Simulation summary

crystal; system; functional; remark; result
dissociation of adsorbed AlBr₂Cl into adsorbed AlBr₂ and an adsorbed Cl atom on Al-terminated γ-TiAl(110); -; harmonic transition-state theory on optB88-vdW//rev-vdW-DF2; the same calculation in rev-vdW-DF2 missed its lab check on barriers; "lg(k_fwd/s⁻¹) at 200 °C 11.0; lg(k_fwd/s⁻¹) at 300 °C 11.3; lg(k_fwd/s⁻¹) at 400 °C 11.5; log10(k_rev/s⁻¹) at 300 °C, per site at unit coverages 11.9; log10 of the fraction of gas-phase collisions with the surface that lead to reaction at 300 °C 0.0"
N(CH₃)₂ loss from MoO(N(CH₃)₂)* to give MoO* + N(CH₃)₂* on molybdenum (321); -; harmonic transition-state theory on RPBE//rev-vdW-DF2; -; "lg(k_fwd/s⁻¹) at 200 °C 6.9; lg(k_fwd/s⁻¹) at 300 °C 8.0; lg(k_fwd/s⁻¹) at 400 °C 8.7; log10(k_rev/s⁻¹) at 300 °C, per site at unit coverages 1.5"
hydrogen abstraction from Ti(CH₃CH(CH₂)CH₃)Br₃* by the Al-terminated Al₃Ti(110) surface to form Ti(CH₃C(CH₂)CH₃)Br₃* and H*; -; harmonic transition-state theory on r2SCAN+rVV10//rev-vdW-DF2; "the same calculation in rev-vdW-DF2 missed its lab check on barriers; may include the slab's own magnetism; further bonds break past the saddle"; "lg(k_fwd/s⁻¹) at 200 °C 7.1; lg(k_fwd/s⁻¹) at 300 °C 8.2; lg(k_fwd/s⁻¹) at 400 °C 8.9; log10(k_rev/s⁻¹) at 300 °C, per site at unit coverages 11.3"
dissociation of adsorbed W(C₂H₅)F₃ into adsorbed W(C₂H₅)F₂ and F on W(110); -; harmonic transition-state theory on optB88-vdW//rev-vdW-DF2; the same calculation in rev-vdW-DF2 missed its lab check on barriers; "lg(k_fwd/s⁻¹) at 200 °C 5.6; lg(k_fwd/s⁻¹) at 300 °C 6.9; lg(k_fwd/s⁻¹) at 400 °C 7.9; log10(k_rev/s⁻¹) at 300 °C, per site at unit coverages 5.1"
dissociation of adsorbed CH₃CHCH into adsorbed CH₃CCH and H on Ru(10-15); -; harmonic transition-state theory on optB88-vdW//rev-vdW-DF2; the same calculation in rev-vdW-DF2 missed its lab check on barriers; "lg(k_fwd/s⁻¹) at 200 °C 12.0; lg(k_fwd/s⁻¹) at 300 °C 12.2; lg(k_fwd/s⁻¹) at 400 °C 12.4; log10(k_rev/s⁻¹) at 300 °C, per site at unit coverages 5.0"
loss of one H atom from adsorbed Rh(CH₂CHCH₂)₃ to the Rh(111) surface, leaving Rh(CH₂CHCH₂)₂(CH₂CHCH)* and H*, at a NH precoverage of 3.8 per nm²; 1.57 nm² cell; harmonic transition-state theory on rev-vdW-DF2; "this method missed its lab check on clean surfaces' barriers; may be too fast, as any rise to the separated fragments isn't counted"; "lg(k_fwd/s⁻¹) at 200 °C 6.4; lg(k_fwd/s⁻¹) at 300 °C 7.6; lg(k_fwd/s⁻¹) at 400 °C 8.5"
CH₃CHCH₂(ads) → CH₃CHCH(ads) + H(ads) on Si-terminated NiSi₂(111); -; harmonic transition-state theory on RPBE//rev-vdW-DF2; -; "lg(k_fwd/s⁻¹) at 200 °C -0.9; lg(k_fwd/s⁻¹) at 300 °C 1.6; lg(k_fwd/s⁻¹) at 400 °C 3.3; log10(k_rev/s⁻¹) at 300 °C, per site at unit coverages 0.0; log10 of the fraction of gas-phase collisions with the surface that lead to reaction at 300 °C -14.0"
reaction N2* → 2 N* on Si-terminated ZrSi2(021) (axes c < a < b); -; harmonic transition-state theory on rev-vdW-DF2; this method missed its lab check on barriers; "lg(k_fwd/s⁻¹) at 200 °C 1.8; lg(k_fwd/s⁻¹) at 300 °C 3.5; lg(k_fwd/s⁻¹) at 400 °C 4.6; log10(k_rev/s⁻¹) at 300 °C, per site at unit coverages -13.7; log10 of the fraction of gas-phase collisions with the surface that lead to reaction at 300 °C -8.9"
reaction NiCp2* → Ni(cyclo[CCHCHCHCH])(Cp)* + H* on Ni/Si-terminated NiSi(111); -; harmonic transition-state theory on optB88-vdW//rev-vdW-DF2; the same calculation in rev-vdW-DF2 missed its lab check on barriers; "lg(k_fwd/s⁻¹) at 200 °C 3.8; lg(k_fwd/s⁻¹) at 300 °C 5.4; lg(k_fwd/s⁻¹) at 400 °C 6.6; log10(k_rev/s⁻¹) at 300 °C, per site at unit coverages -12.1; log10 of the fraction of gas-phase collisions with the surface that lead to reaction at 300 °C 0.0"
the reaction CH2C(O)CHCC* → CCCHCO* + CH2* on Si-terminated CoSi2(111); -; harmonic transition-state theory on optB88-vdW//rev-vdW-DF2; the same calculation in rev-vdW-DF2 missed its lab check on barriers; "lg(k_fwd/s⁻¹) at 200 °C -0.6; lg(k_fwd/s⁻¹) at 300 °C 1.8; lg(k_fwd/s⁻¹) at 400 °C 3.6; log10(k_rev/s⁻¹) at 300 °C, per site at unit coverages 7.4"
reaction Ru(acac)(CO)2* → Ru(CO)2* + acac* on Ru/Si-terminated CsCl-type RuSi(110); acac: acetylacetonate; harmonic transition-state theory on rev-vdW-DF2; "this method missed its lab check on barriers; the saddle is mainly another motion than the bond's breaking"; "lg(k_fwd/s⁻¹) at 200 °C -1.9; lg(k_fwd/s⁻¹) at 300 °C 0.7; lg(k_fwd/s⁻¹) at 400 °C 2.6; log10(k_rev/s⁻¹) at 300 °C, per site at unit coverages 3.8"
the reaction CH2C(CH2)N* → CH2CN* + CH2* on Cu(111); -; harmonic transition-state theory on rev-vdW-DF2; this method missed its lab check on barriers; "lg(k_fwd/s⁻¹) at 200 °C 1.3; lg(k_fwd/s⁻¹) at 300 °C 3.5; lg(k_fwd/s⁻¹) at 400 °C 5.1; log10(k_rev/s⁻¹) at 300 °C, per site at unit coverages 7.9"
reaction Ti(CH3)* → Ti* + CH3* on Si-terminated C54-TiSi2(111); -; harmonic transition-state theory on RPBE//rev-vdW-DF2; -; "lg(k_fwd/s⁻¹) at 200 °C 7.3; lg(k_fwd/s⁻¹) at 300 °C 8.0; lg(k_fwd/s⁻¹) at 400 °C 8.5; log10(k_rev/s⁻¹) at 300 °C, per site at unit coverages 12.1"
the reaction Ta(NH2)Br* → Ta(NH)Br* + H* on N-terminated ε-TaN(10-11); -; harmonic transition-state theory on rev-vdW-DF2; this method missed its lab check on barriers; "lg(k_fwd/s⁻¹) at 200 °C 5.6; lg(k_fwd/s⁻¹) at 300 °C 6.9; lg(k_fwd/s⁻¹) at 400 °C 7.8; log10(k_rev/s⁻¹) at 300 °C, per site at unit coverages -2.5"
dissociation of adsorbed CH₃NC(CH₃)NC into adsorbed CH₂NC(CH₃)NC and H on Ni(111); -; harmonic transition-state theory on rev-vdW-DF2; this method missed its lab check on barriers; "lg(k_fwd/s⁻¹) at 200 °C 5.8; lg(k_fwd/s⁻¹) at 300 °C 6.9; lg(k_fwd/s⁻¹) at 400 °C 7.8; log10(k_rev/s⁻¹) at 300 °C, per site at unit coverages 6.8"
elementary step Ti(NH)Cl* + H* → Ti(NH)* + HCl* on N/Ti-terminated TiN(100); -; harmonic transition-state theory on optB88-vdW//rev-vdW-DF2; "the same calculation in rev-vdW-DF2 missed its lab check on barriers; the saddle is only one stage's, and another may be higher; freeing the products takes more than this barrier; a lower minimum lies just before the saddle; DFT didn't follow the whole path; a reactant or product has no intact minimum"; "log10 of the site-normalized forward rate constant in s⁻¹ at unit coverages, 200 °C -11.5; log10 of the site-normalized forward rate constant in s⁻¹ at unit coverages, 300 °C -7.0; log10 of the site-normalized forward rate constant in s⁻¹ at unit coverages, 400 °C -3.8"
RuCl₄(ad) + Al(N(CH₃)₂)3(ad) → RuCl₃(ad) + Al(N(CH₃)₂)3Cl(ad) on RuAl(100) (Al-terminated); -; harmonic transition-state theory on r2SCAN+rVV10//rev-vdW-DF2; "the same calculation in rev-vdW-DF2 missed its lab check on barriers; the barrier may be too low, as DFT didn't follow the whole path; a lower minimum lies just before the saddle; only an estimate, as no saddle converged"; "log10 of the site-normalized forward rate constant in s⁻¹ at unit coverages, 200 °C 7.6; log10 of the site-normalized forward rate constant in s⁻¹ at unit coverages, 300 °C 8.6; log10 of the site-normalized forward rate constant in s⁻¹ at unit coverages, 400 °C 9.3"
the reaction CH2CCHCCH* → CHCCHCCH* + H* on Al/Ir-terminated IrAl(110); -; harmonic transition-state theory on optB88-vdW//rev-vdW-DF2; the same calculation in rev-vdW-DF2 missed its lab check on barriers; "lg(k_fwd/s⁻¹) at 200 °C 7.3; lg(k_fwd/s⁻¹) at 300 °C 8.3; lg(k_fwd/s⁻¹) at 400 °C 9.0; log10(k_rev/s⁻¹) at 300 °C, per site at unit coverages 6.6; log10 of the fraction of gas-phase collisions with the surface that lead to reaction at 300 °C 0.0"
reaction SiN(CH3)2* + H* → HN(CH3)2* + Si* on Si-terminated hexagonal MoSi2(10-11); -; harmonic transition-state theory on r2SCAN+rVV10//rev-vdW-DF2; "the same calculation in rev-vdW-DF2 missed its lab check on barriers; the saddle is only one stage's, and another may be higher; DFT didn't follow the whole path"; "log10 of the site-normalized forward rate constant in s⁻¹ at unit coverages, 200 °C -4.7; log10 of the site-normalized forward rate constant in s⁻¹ at unit coverages, 300 °C -1.6; log10 of the site-normalized forward rate constant in s⁻¹ at unit coverages, 400 °C 0.7; log10(k_rev/s⁻¹) at 300 °C, per site at unit coverages 2.9"
the reaction CH2CHCH2* → CH2CHCH* + H* on Si-terminated IrSi(011) (axes b < a < c); -; harmonic transition-state theory on RPBE//rev-vdW-DF2; -; "lg(k_fwd/s⁻¹) at 200 °C 0.7; lg(k_fwd/s⁻¹) at 300 °C 2.9; lg(k_fwd/s⁻¹) at 400 °C 4.4; log10(k_rev/s⁻¹) at 300 °C, per site at unit coverages 4.2"
MoCl₄* + SiI₃* -> MoCl₃* + SiClI₃* on Si-terminated Mo₃Si (110); -; harmonic transition-state theory on rev-vdW-DF2; this method missed its lab check on barriers; "log10 of the site-normalized forward rate constant in s⁻¹ at unit coverages, 200 °C 0.8; log10 of the site-normalized forward rate constant in s⁻¹ at unit coverages, 300 °C 2.9; log10 of the site-normalized forward rate constant in s⁻¹ at unit coverages, 400 °C 4.4; log10(k_rev/s⁻¹) at 300 °C, per site at unit coverages 0.5"
reaction AlH(dmap)* → AlH* + dmap* on Al-terminated θ-CuAl2(001); dmap: 1-dimethylamino-2-propoxide; harmonic transition-state theory on rev-vdW-DF2; "this method missed its lab check on barriers; DFT didn't follow the whole path"; "lg(k_fwd/s⁻¹) at 200 °C 0.5; lg(k_fwd/s⁻¹) at 300 °C 2.6; lg(k_fwd/s⁻¹) at 400 °C 4.1; log10(k_rev/s⁻¹) at 300 °C, per site at unit coverages 3.5"
dissociation step *CH₂CCCHCH₂CHC → *CCHCH₂CHC + *CH₂C on the (111) facet of Ir; -; harmonic transition-state theory on optB88-vdW//rev-vdW-DF2; the same calculation in rev-vdW-DF2 missed its lab check on barriers; "lg(k_fwd/s⁻¹) at 200 °C 4.9; lg(k_fwd/s⁻¹) at 300 °C 6.4; lg(k_fwd/s⁻¹) at 400 °C 7.5; log10(k_rev/s⁻¹) at 300 °C, per site at unit coverages -1.9"
elementary step *SiH₂Cl₂ → *SiH₂Cl + *Cl over Sc/Si-terminated ScSi(010) (lattice parameters ordered c < a < b); -; harmonic transition-state theory on r2SCAN+rVV10//rev-vdW-DF2; "the same calculation in rev-vdW-DF2 missed its lab check on barriers; it probably has a faster way to split; no saddle was found on the path"; "lg(k_fwd/s⁻¹) at 200 °C 13.0; lg(k_fwd/s⁻¹) at 300 °C 13.1; lg(k_fwd/s⁻¹) at 400 °C 13.1; log10 of the fraction of gas-phase collisions with the surface that lead to reaction at 300 °C 0.0"
SiCl₂N(CH₃)₂* → N(CH₃)₂* + SiCl₂* over Ni-terminated δ-Ni₂Si (100) (b < a < c); -; harmonic transition-state theory on RPBE//rev-vdW-DF2; -; "lg(k_fwd/s⁻¹) at 200 °C 0.6; lg(k_fwd/s⁻¹) at 300 °C 2.8; lg(k_fwd/s⁻¹) at 400 °C 4.4; log10(k_rev/s⁻¹) at 300 °C, per site at unit coverages 7.0"
the reaction cyclo[CH(SiH)CHCHCHCH]* → (Cp)* + SiH* on Si-terminated NbSi2(10-12); -; harmonic transition-state theory on RPBE//rev-vdW-DF2; -; "lg(k_fwd/s⁻¹) at 200 °C 10.3; lg(k_fwd/s⁻¹) at 300 °C 11.1; lg(k_fwd/s⁻¹) at 400 °C 11.6; log10(k_rev/s⁻¹) at 300 °C, per site at unit coverages 7.6"
reaction HCl* → Cl* + H* on Mo/N-terminated β-Mo2N(001); -; harmonic transition-state theory on r2SCAN+rVV10//rev-vdW-DF2; the same calculation in rev-vdW-DF2 missed its lab check on barriers; "lg(k_fwd/s⁻¹) at 200 °C 12.0; lg(k_fwd/s⁻¹) at 300 °C 11.9; lg(k_fwd/s⁻¹) at 400 °C 11.9; log10(k_rev/s⁻¹) at 300 °C, per site at unit coverages -5.8; log10 of the fraction of gas-phase collisions with the surface that lead to reaction at 300 °C 0.0"
reaction Co(acac)3* → Co(CH3C(O)CHC(CH2)O)(acac)2* + H* on Al/Co-terminated CoAl(110); acac: acetylacetonate; harmonic transition-state theory on RPBE//rev-vdW-DF2; the reactant is unbound in this method, so this means little; "lg(k_fwd/s⁻¹) at 200 °C 10.1; lg(k_fwd/s⁻¹) at 300 °C 10.6; lg(k_fwd/s⁻¹) at 400 °C 10.9"
the reaction Al(CH3CH(CH2)CH3)2* + NiCl2* → Al(CH3CH(CH2)CH3)2Cl* + NiCl* on Al/Ni-terminated NiAl(110); -; harmonic transition-state theory on rev-vdW-DF2; "this method missed its lab check on barriers; the saddle has no imaginary mode on a rigid slab"; "log10 of the site-normalized forward rate constant in s⁻¹ at unit coverages, 200 °C 7.7; log10 of the site-normalized forward rate constant in s⁻¹ at unit coverages, 300 °C 8.5; log10 of the site-normalized forward rate constant in s⁻¹ at unit coverages, 400 °C 9.1; log10(k_rev/s⁻¹) at 300 °C, per site at unit coverages 9.0"
dissociation of adsorbed AlH(CH₃)₂I into adsorbed AlH(CH₃)I and CH₃ on the Al-terminated Al₃Ta(110) surface; -; harmonic transition-state theory on RPBE//rev-vdW-DF2; -; "lg(k_fwd/s⁻¹) at 200 °C 0.7; lg(k_fwd/s⁻¹) at 300 °C 2.6; lg(k_fwd/s⁻¹) at 400 °C 4.0; log10(k_rev/s⁻¹) at 300 °C, per site at unit coverages 0.0"
reaction TiCl4* + SiI3* → TiCl3* + SiClI3* on Si-terminated TiSi(210) (axes b < c < a); -; harmonic transition-state theory on optB88-vdW//rev-vdW-DF2; "the same calculation in rev-vdW-DF2 missed its lab check on barriers; an adsorbate has partly split; close to its periodic image, so may depend on the cell's size; only an estimate, as no saddle converged"; "log10 of the site-normalized forward rate constant in s⁻¹ at unit coverages, 200 °C -3.7; log10 of the site-normalized forward rate constant in s⁻¹ at unit coverages, 300 °C -0.8; log10 of the site-normalized forward rate constant in s⁻¹ at unit coverages, 400 °C 1.3; log10(k_rev/s⁻¹) at 300 °C, per site at unit coverages 3.3"
SiH* ⟶ H* + Si* dissociation on the Si-terminated (10-12) facet of TaSi₂; -; harmonic transition-state theory on rev-vdW-DF2; this method missed its lab check on barriers; "lg(k_fwd/s⁻¹) at 200 °C 7.2; lg(k_fwd/s⁻¹) at 300 °C 8.2; lg(k_fwd/s⁻¹) at 400 °C 8.9; log10(k_rev/s⁻¹) at 300 °C, per site at unit coverages 8.4"